Simulation summary

Within r2SCAN+rVV10, a single Ir adatom at a B-type step on Ir(111) with Al in every other edge site (remark: the adatom is metastable, as it's lower once it enters or rearranges the surface; the added element's arrangement is assumed) is found to have a nearest-neighbour distance to Ir at the foot of the step of 2.45 Å, a qB at the foot of the step of -0.54 e and an absolute Hirshfeld spin moment at the foot of the step of 0.08 Bohr magnetons.

a single Ir atom adsorbed on a two-monolayer pseudomorphic Ir film on Rh(111) was studied in DFT-PBEsol (remark: functionals disagree on its spin; the added element's arrangement is assumed), where its closest Ir separation at the diffusion saddle point (lowest-barrier hop) equals 2.40 Å, its height above the topmost atom of the clean surface at the saddle point of the lowest-barrier hop equals 1.94 Å, its q_Bader(TS), lowest-barrier hop equals -0.05 e and its magnitude of the adatom's Hirshfeld spin moment at the transition state of the lowest-barrier hop equals 0.00 Bohr magnetons.